{"formula": "PrCo2In", "sg": "Pmma", "xc": "r²SCAN", "plasma frequency ω_p [eV]": 2.90, "Fermi-surface rms average of v_F [×10⁵ m/s]": 3.63, "resistivity–mean free path product (ρλ) [×10⁻¹⁶ Ω m²]": 23.8, "ω_p,min [eV]": 2.35, "largest intraband plasma frequency [eV]": 3.65, "ρ_0λ along the best axis [×10⁻¹⁶ Ω m²]": 16.1}
{"formula": "CaNiRhP2", "sg": "I4/mmm", "xc": "r²SCAN", "plasma frequency ω_p [eV]": 3.63, "Fermi-surface rms average of v_F [×10⁵ m/s]": 5.47, "resistivity–mean free path product (ρλ) [×10⁻¹⁶ Ω m²]": 22.0, "ω_p,min [eV]": 1.34, "largest intraband plasma frequency [eV]": 4.34, "ρ_0λ along the best axis [×10⁻¹⁶ Ω m²]": 15.5}
{"formula": "La2RhIrAl4", "sg": "Amm2", "xc": "r²SCAN", "plasma frequency ω_p [eV]": 3.65, "Fermi-surface rms average of v_F [×10⁵ m/s]": 4.14, "resistivity–mean free path product (ρλ) [×10⁻¹⁶ Ω m²]": 16.8, "ω_p,min [eV]": 3.30, "largest intraband plasma frequency [eV]": 4.00, "ρ_0λ along the best axis [×10⁻¹⁶ Ω m²]": 14.8}
{"formula": "Na4LiCe3Se8", "sg": "R-3m", "xc": "r2SCAN+rVV10", "plasma frequency ω_p [eV]": 0.13, "Fermi-surface rms average of v_F [×10⁵ m/s]": 0.11, "resistivity–mean free path product (ρλ) [×10⁻¹⁶ Ω m²]": 388, "ω_p,min [eV]": 0.02, "largest intraband plasma frequency [eV]": 0.16, "ρ_0λ along the best axis [×10⁻¹⁶ Ω m²]": 262}
{"formula": "VRhPd", "sg": "I4mm", "xc": "r²SCAN", "plasma frequency ω_p [eV]": 4.38, "Fermi-surface rms average of v_F [×10⁵ m/s]": 3.83, "resistivity–mean free path product (ρλ) [×10⁻¹⁶ Ω m²]": 10.9, "ω_p,min [eV]": 3.07, "largest intraband plasma frequency [eV]": 4.90, "ρ_0λ along the best axis [×10⁻¹⁶ Ω m²]": 8.86}
{"formula": "Sc2HfRh3Ge3", "sg": "Amm2", "xc": "r²SCAN", "plasma frequency ω_p [eV]": 3.89, "Fermi-surface rms average of v_F [×10⁵ m/s]": 4.57, "resistivity–mean free path product (ρλ) [×10⁻¹⁶ Ω m²]": 15.7, "ω_p,min [eV]": 1.84, "largest intraband plasma frequency [eV]": 6.10, "ρ_0λ along the best axis [×10⁻¹⁶ Ω m²]": 6.82}
{"formula": "Y8S11", "sg": "Cmcm", "xc": "r²SCAN", "plasma frequency ω_p [eV]": 2.14, "Fermi-surface rms average of v_F [×10⁵ m/s]": 5.52, "resistivity–mean free path product (ρλ) [×10⁻¹⁶ Ω m²]": 65.0, "ω_p,min [eV]": 0.73, "largest intraband plasma frequency [eV]": 3.38, "ρ_0λ along the best axis [×10⁻¹⁶ Ω m²]": 26.4}
{"formula": "RuSb2Te", "sg": "Immm", "xc": "r2SCAN+rVV10", "plasma frequency ω_p [eV]": 0.80, "Fermi-surface rms average of v_F [×10⁵ m/s]": 3.41, "resistivity–mean free path product (ρλ) [×10⁻¹⁶ Ω m²]": 289, "ω_p,min [eV]": 0.71, "largest intraband plasma frequency [eV]": 0.90, "ρ_0λ along the best axis [×10⁻¹⁶ Ω m²]": 229}